compound & case & method & remark & sum of the lowest formation energy and the long-range migration barrier, charge +2 [eV] \\
\hline
vacant O site in amorphous InGaZnO$_{4}$ (3 K/ps quench) & 168-atom cell, configuration 5, Fermi energy at the conduction band edge, ½O$_{2}$ reference & r²SCAN & a learned potential made the glass; not checked against measurements & 3.59 \\